Calculated properties

PBEsol on r2SCAN+rVV10 geometries run on a free-standing (001) film of 8 cation layers cut from polar orthorhombic (Pca21) HfO2, polar axis c, with 2 H2O taken up on each face and 1 × (H⁺ taken off on the positive face and H⁺ added on the negative face) per 26 Å² cell (remark: not checked against measurements; rough, as the bare film leaves this phase) finished: H2O adsorption energy per cell relative to the bare film (negative = favorable) = -5.644 eV
one-shot HSE06 on r2SCAN+rVV10 orbitals and geometries run on unsupported 8-cation-layer (011) slab cleaved from ferroelectric o-Hf0.5Zr0.5O2 (Pca21), polarization along the c axis, alternating Hf/Zr layers, coverage of 3 HCl per 37 Å² on each surface (remark: not checked against measurements; includes the effect of the field from its faces' net charge; it may have no barrier to the lower form; rough, as the bare film leaves this phase; only metastable) finished: ΔE_ads per HCl vs. the bare slab (exothermic if negative) = -0.861 eV
one-shot HSE06 on r2SCAN+rVV10 orbitals and geometries run on unsupported 12-cation-layer (101) slab cleaved from ferroelectric o-ZrO2 (Pca21), polar axis ∥ c, H2O adsorbed on both sides (3 per side per 37 Å² cell), the positive side losing 1 H⁺ per cell to the negative side (remark: not checked against measurements; rough, as the bare film leaves this phase) finished: H2O adsorption energy per cell relative to the bare film (negative = favorable) = -8.104 eV